First-principles data

Q: What does r²SCAN+DMFT on the frontier bands at 600 K, paramagnetic give for Sr2CrTiO6 [Fm-3m] (bands: r2scan, kelvin: 600)?
A: The lasting local moment by DMFT on the frontier bands is 2 μB.